LuCu2O4 [I41/a], neutral Cu vacancy, 28-atom cell, from the pure elements by r²SCAN → formation energy 2.8 eV
Ga9NAs8 [P31m], point defect V_Ga[0] (site 3 of 4), 36-site supercell, all Δμ = 0 relative to the elemental phases by HSE (remark: doubtful: it includes the strain energy of another functional's geometry) → formation energy 4.0 eV
Fe2Ni3Pt4 [Fmm2] by MS-B86bl (remark: doubtful: it includes the strain energy of another functional's geometry) → energy of mixing from Fe5Pt4 and Ni5Pt4 in the I4/mmm structure -73.60 meV/atom
CoCu2Al4 [R-3m], point defect V_Al[0] (next to 6 Al, 3 Co and 3 Cu), 28-site supercell, all Δμ = 0 relative to the elemental phases by r²SCAN (remark: doubtful) → formation energy 1.7 eV
Y4Zn3Al [Pmmm] by HSE12s → density of states within about 0.4 eV of the Fermi level 0.608 states/eV per atom
HfFeIrGa [F-43m] by HSE → calculated band gap 1.1 eV
CoAl2 [P4/mmm] by r²SCAN → lattice constant a 4.086 Å, lattice constant c 2.627 Å
Y8SiTe3Se3 [R-3m], point defect Si_i[0], 30-site supercell, all Δμ = 0 relative to the elemental phases by MACE-MPA-0 (machine-learned potential) → formation energy -2.3 eV